{"formula": "NaBaTaNbO5N", "sg": "P4mm", "xc": "r²SCAN", "r2SCAN-calculated ε_inf": 5.19}